Calculated properties

When an extra Co atom in amorphous Zn2SiO4 (charge +2, mean over cells) is calculated with DD-PBE0 on r2SCAN geometries (remark: not checked against measurements; a learned potential made the glass), the barrier to migrate 10 Å from its lowest site is 2.05 eV.
We ran r2SCAN+rVV10 on the etch step *TiF2 + *O + HF(g) + H2O(g) → *TiF2-F + *O-H + H2O(g) (HF splitting its H-F bond over TiF2 and O, with H2O as the proton's relay) on fluorinated rutile TiO2(110) (5.2 terminal F/nm², 5.2 bridging F/nm²) (before the step, one Ti at the site has bonded neighbors O at 1.86, 1.90, 1.90, 2.02 Å and F at 1.97, 1.97 Å, simulation cell area 1.15 nm²) (remark: not checked against measurements; a better way to the gas may need less; sensitive to the slab's thickness; the product is barely a minimum; the surface is metastable, as it has a lower form) and found that its desorption energy of the gaseous product is 0.69 eV.